We ran PBEsol on K4InIBr4 (I4/m) (remark: doubtful) and found that its hole eff. mass (directional harmonic avg.) is 0.436 m0.

When In3Ga3As4P2 (P3m1) is calculated with TASK, the hole eff. mass (directional harmonic avg.) is 0.199 m0.

When PtNi3O6 (R3) is calculated with LDA+U, the hole eff. mass (directional harmonic avg.) is 1.887 m0 and the max. atomic spin moment m_s is 1.631 Bohr magnetons.

We ran PBEsol on CsRbH2Se2 (Pm) and found that its hole eff. mass (directional harmonic avg.) is 0.828 m0.

We ran r2SCAN+SOC on Y2Se3 (R-3c) and found that its hole eff. mass (directional harmonic avg.) is 0.492 m0.

We ran r2SCAN+D3(BJ) on CaZn2TeO6 (R3) and found that its hole eff. mass (directional harmonic avg.) is 3.436 m0.

We ran WC on YLiO2 (R-3m) and found that its hole eff. mass (directional harmonic avg.) is 1.328 m0.

We ran r²SCAN on LaAgOSe (P4/nmm) and found that its hole eff. mass (directional harmonic avg.) is 0.537 m0.

When LiAuF4 (I4/mcm) is calculated with LDA, the hole eff. mass (directional harmonic avg.) is 1.881 m0, the elastic constant C11 is -31.77 GPa, the elastic constant C12 is 171.5 GPa, the elastic constant C13 is 47.30 GPa and the elastic constant C33 is 155.3 GPa.

We ran HLE17 on Ca2CdBr6 (C2/m) and found that its hole eff. mass (directional harmonic avg.) is 1.279 m0.

We ran PBEsol on SrCaMo2O8 (I-4) (remark: doubtful) and found that its hole eff. mass (directional harmonic avg.) is 2.266 m0.

When ordered Mg0.25Cd0.5Hg0.25Se (Amm2) is calculated with r2SCAN+D3(BJ), the hole eff. mass (directional harmonic avg.) is 0.231 m0.